Computed values

DFT (PBEsol) gives MoPt3 [P6_3/mmc] a vt (polycrystal) of 2.450 km s⁻¹ and a Debye temperature from elastic wave velocities of 331.6 K.
LAK gives Ta2Sn [P63/mmc] (remark: doubtful: it includes the strain energy of another functional's geometry) a formation energy from the elements of 0.27 eV/atom.
WC predicts that VMnFeAl [F-43m] has an average DOS within approximately ±0.2 eV of the Fermi level of 0.719 states/eV per atom, an average electron speed at the Fermi level of 2.106 10⁵ m/s, a near-EF spin polarization of -80.24 % and a maximum local spin moment of 0.784 μB.
hybrid DFT (HSE06) gives CaZrSe3 [Pnma] a computed minimum direct band gap of 1.051 eV.